Calculated properties

Compound & Symmetry & System & Theory & Work function [eV] \\
\hline
Ru$_3$W & P6$_3$/mmc & (0001) slab & DFT (r2SCAN) & 4.67 \\
Y2Zr2N3 & C2/m & (31-1) surface & DFT (r2SCAN) & 2.94 \\